1. intermetallic Ba2SrLa3Ca6 [I4mm, tetragonal], +3% biaxial strain in the (110) plane: r²SCAN lowest Γ-point phonon frequency excluding acoustic modes (imaginary reported as negative) 40.73 cm⁻¹
2. elemental silicon [Ia-3, cubic], at 6 GPa: PET-OMAD-S (machine-learned potential) lowest Γ-point phonon frequency excluding acoustic modes (imaginary reported as negative) 34.62 cm⁻¹
3. MgAg2SnSSe3 [Cm]: MACE-MPA-0 (machine-learned potential) lowest Γ-point phonon frequency excluding acoustic modes (imaginary reported as negative) 40.59 cm⁻¹
4. Hf2PdSb3 [P-4m2]: GGA-PBEsol lowest Γ-point phonon frequency excluding acoustic modes (imaginary reported as negative) 55.74 cm⁻¹
5. spinel Ge2SiN4, +3% biaxial strain in the (111) plane: r²SCAN lowest Γ-point phonon frequency excluding acoustic modes (imaginary reported as negative) 135.3 cm⁻¹, mean phonon thermal conductivity κ_ph at a temperature of 300 K 26.78 W/(m·K), lattice contribution to the thermal conductivity normal to the c axis at room temperature 25.05 W/(m·K), phonon thermal conductivity along the c-axis at room temperature 30.23 W/(m·K), directionally averaged lattice thermal conductivity at room temperature without isotope scattering 27.99 W/(m·K)
6. Li2HgBr4 (lithium mercury bromide) [I-42m, tetragonal], at 1 GPa: r2SCAN+D4 lowest Γ-point phonon frequency excluding acoustic modes (imaginary reported as negative) 42.96 cm⁻¹, average ε_∞ 3.538, polarization-averaged long-wavelength refractive index 1.881, Δn (n_e − n_o) -0.021
7. intermetallic Sc2HfZn6 [P6/mmm, hexagonal]: GGA-PBEsol lowest Γ-point phonon frequency excluding acoustic modes (imaginary reported as negative) 94.39 cm⁻¹
8. CrZrWN3 (chromium zirconium tungsten nitride) [P3m1, trigonal]: r²SCAN lowest Γ-point phonon frequency excluding acoustic modes (imaginary reported as negative) 115.7 cm⁻¹
9. intermetallic TiCu3Zn4 [P4/mmm, tetragonal]: SevenNet-l3i5 (machine-learned potential) (remark: doubtful: it relaxed to a cell whose proportions differ from the given one's by over 8%) lowest Γ-point phonon frequency excluding acoustic modes (imaginary reported as negative) 59.54 cm⁻¹
10. CaClI [C2/m, monoclinic], +1.5% uniaxial strain along [001]: PBEsol+D3 lowest Γ-point phonon frequency excluding acoustic modes (imaginary reported as negative) 34.29 cm⁻¹
11. Pt3Zn2Sb (platinum zinc antimonide) [P-3m1, trigonal]: SevenNet-l3i5 (machine-learned potential) lowest Γ-point phonon frequency excluding acoustic modes (imaginary reported as negative) 64.91 cm⁻¹
12. sodium tin tribromide [Cmc21, orthorhombic], +1% biaxial strain in the (010) plane: rVV10 lowest Γ-point phonon frequency excluding acoustic modes (imaginary reported as negative) 27.44 cm⁻¹
13. zinc orthogermanate [Imma, orthorhombic]: GGA-PBEsol lowest Γ-point phonon frequency excluding acoustic modes (imaginary reported as negative) 89.34 cm⁻¹
14. B8 aluminum monophosphide, at 2 GPa: PET-OMat-S (machine-learned potential) lowest Γ-point phonon frequency excluding acoustic modes (imaginary reported as negative) 176.8 cm⁻¹
15. ordered BaS0.25Se0.75 [Cmmm, orthorhombic], +2.4% biaxial strain in the (100) plane: r²SCAN lowest Γ-point phonon frequency excluding acoustic modes (imaginary reported as negative) 54.88 cm⁻¹, average ε_∞ 4.603, polarization-averaged long-wavelength refractive index 2.146
16. GeSi4C [Cm, monoclinic]: r²SCAN lowest Γ-point phonon frequency excluding acoustic modes (imaginary reported as negative) 116.3 cm⁻¹